Formula & Symmetry & Method & Remark & Result \\
\hline
cubic AsBa$_2$InO$_6$ & Fm$\bar{3}$m & DFT (r2SCAN) & - & density ρ 7.07 g/cc; decomposition energy (negative if stable) 130 meV per atom; crystal binding energy relative to isolated atoms 4.91 eV per atom \\
tetragonal Ag$_2$SiTe$_4$Zn(105) slab & I$\bar{4}$2m & DFT (r2SCAN) & perhaps lowered by a distortion & specific surface energy 0.3 J/m2 \\